DFT results

compound & symmetry & system & functional & remark & result \\
\hline
tetragonal HfNi$_{2}$Cu & I4/mmm, #139 & point defect Zr$_\text{Hf}$, 1 in every 8 substituted & r2SCAN+rVV10 & - & D(E) averaged from about 0.4 eV below to about 0.4 eV above E$_{F}$ 0.386 states/eV per atom \\
rhombohedral VHf$_{2}$TaC$_{4}$ & R-3m, #166 & point defect Vac$_\text{V}$[0], 32-site supercell & DFT-r2SCAN & - & D(E) averaged from about 0.4 eV below to about 0.4 eV above E$_{F}$ 0.281 states/eV per atom \\
orthorhombic Sc$_{8}$Nb$_{12}$Ge$_{11}$As & Imm2, #44 & - & DFT-PBEsol & - & D(E) averaged from about 0.4 eV below to about 0.4 eV above E$_{F}$ 0.542 states/eV per atom \\
gamma′-TaCo$_{3}$ & - & vanadium at the Ta position, 1 in every 8 substituted & DFT-PBEsol & - & D(E) averaged from about 0.4 eV below to about 0.4 eV above E$_{F}$ 1.072 states/eV per atom \\
orthorhombic SnSb$_{3}$ & Pmm2, #25 & point defect Si$_\text{Sb}$ (next to 2 Sb and 4 Sn), 1 in every 24 substituted & DFT-HSE06 & doubtful: the cells may differ in a second way, such as a distortion that only some of them made, so their differences needn't come from the stated change & D(E) averaged from about 0.4 eV below to about 0.4 eV above E$_{F}$ 0.372 states/eV per atom \\
tetragonal Mg$_{3}$Au$_{12}$In & P4/mmm, #123 & - & DFT-PBEsol & - & D(E) averaged from about 0.4 eV below to about 0.4 eV above E$_{F}$ 0.328 states/eV per atom \\
Y2CrPt3Si4 & P-4m2 & - & DFT-r2SCAN & - & D(E) averaged from about 0.4 eV below to about 0.4 eV above E$_{F}$ 0.343 states/eV per atom; spin polarization ratio near the Fermi energy -1.34 %; maximum local spin moment 2.872 μ_B \\
hexagonal Sc$_{5}$Si$_{3}$ & P6$_{3}$/mcm, #193 & point defect Ta$_\text{Sc}$ (8-fold site), 1 in every 30 substituted & DFT-r2SCAN & - & D(E) averaged from about 0.4 eV below to about 0.4 eV above E$_{F}$ 0.619 states/eV per atom \\
tetragonal NbAl & P4/nmm, #129 & - & DFT-PBEsol & - & D(E) averaged from about 0.4 eV below to about 0.4 eV above E$_{F}$ 0.710 states/eV per atom; G$_{Hill}$ 57.72 GPa; Hill Young's modulus E$_{H}$ 151.3 GPa; single-crystal elastic constant C11 187.5 GPa; single-crystal elastic constant C12 107.8 GPa; single-crystal elastic constant C13 88.85 GPa \\
Cu$_{2}$VS$_{4}$ & - & sheet & DFT-r2SCAN & - & D(E) averaged from about 0.4 eV below to about 0.4 eV above E$_{F}$ 0.525 states/eV per atom; spin polarization ratio near the Fermi energy -36.44 %; maximum local spin moment 0.180 μ_B \\
Ca2Au3InAl4 & P-4m2 & - & optB88-vdW & - & D(E) averaged from about 0.4 eV below to about 0.4 eV above E$_{F}$ 0.422 states/eV per atom \\
Nb14WRh & Cmmm & neutral Nb vacancy (site 2 of 6), 32-atom cell & DFT-HSE06 & - & D(E) averaged from about 0.4 eV below to about 0.4 eV above E$_{F}$ 0.868 states/eV per atom \\
trigonal HfPtGe & P31m, #157 & point defect V$_\text{Ge}$[0] (next to 3 Hf and 6 Pt), 27-site supercell & DFT-PBEsol & - & D(E) averaged from about 0.4 eV below to about 0.4 eV above E$_{F}$ 0.452 states/eV per atom \\
monoclinic Ti$_{5}$V$_{3}$C$_{4}$ & Cm, #8 & point defect Vac$_\text{C}$[0] (site 1 of 4), 36-site supercell & MS-B86bl & - & D(E) averaged from about 0.4 eV below to about 0.4 eV above E$_{F}$ 0.763 states/eV per atom \\
tetragonal Ta$_{2}$Se & P4/nmm, #129 & - & DFT-r2SCAN & - & D(E) averaged from about 0.4 eV below to about 0.4 eV above E$_{F}$ 0.556 states/eV per atom \\
monoclinic NbMnRu$_{2}$ & C2/m, #12 & - & BEEF-vdW & - & D(E) averaged from about 0.4 eV below to about 0.4 eV above E$_{F}$ 0.661 states/eV per atom; spin polarization ratio near the Fermi energy 28.65 %; maximum local spin moment 3.284 μ_B \\
orthorhombic Ti$_{5}$B$_{6}$ & Cmmm, #65 & - & DFT-r2SCAN & doubtful: the average over energy may be far from the value at the Fermi level itself, and can even change the other way & D(E) averaged from about 0.4 eV below to about 0.4 eV above E$_{F}$ 0.431 states/eV per atom \\
Ba4TeSeI2 & Cmmm, no. 65 & - & SG4 & - & D(E) averaged from about 0.4 eV below to about 0.4 eV above E$_{F}$ 0.429 states/eV per atom \\
orthorhombic Ca$_{5}$InSi$_{2}$ & Fmmm, #69 & point defect N$_\text{i}$[0], 32-site supercell & WC & - & D(E) averaged from about 0.4 eV below to about 0.4 eV above E$_{F}$ 0.558 states/eV per atom \\
V3W3Mo & P-1 & Ti substituting for Mo, 1 in 4 & HISS & - & D(E) averaged from about 0.4 eV below to about 0.4 eV above E$_{F}$ 0.638 states/eV per atom \\
ZrB2 & P-3m1 & Pd substituting for Zr, 1 in 18 & DFT (LDA) & - & D(E) averaged from about 0.4 eV below to about 0.4 eV above E$_{F}$ 0.169 states/eV per atom \\
tetragonal RhPt$_{3}$Cu$_{12}$ & P4/mmm, #123 & point defect Ni$_\text{Cu}$ (site 3 of 5), 8.33% Ni-doped & DFT-PBEsol & - & D(E) averaged from about 0.4 eV below to about 0.4 eV above E$_{F}$ 0.779 states/eV per atom \\
tetragonal Sc$_{4}$Ru$_{3}$In & P4/mmm, #123 & - & vdW-DF-C09 & - & D(E) averaged from about 0.4 eV below to about 0.4 eV above E$_{F}$ 0.532 states/eV per atom \\
Pd7Au6Sn3 & P4/mmm & neutral Sn vacancy (next to 4 Au and 8 Pd), 32-atom cell & r2SCAN+SOC & - & D(E) averaged from about 0.4 eV below to about 0.4 eV above E$_{F}$ 0.329 states/eV per atom \\